Calculated properties

a (20-21)-oriented Co1 Ru3 surface (P6_3/mmc) was studied in r²SCAN, where its surface energy equals 2.89 J/m^2.